DFT results

(101) surface of α-cristobalite SiO2 with 4.9 Q³ silanols/nm², band of the Si-O stretch of OH bonded to Si (mixed with the bend of OH bonded to Si; motion of the slab's own bonds; 5 modes per cell) at the reacting site before the step O-H* + BCl3 → O-BCl2* + HCl, simulation cell of 1.6 nm² by PBEsol (remark: such values missed their lab check in r2SCAN+rVV10) => intensity-weighted average harmonic wavenumber 905 cm^-1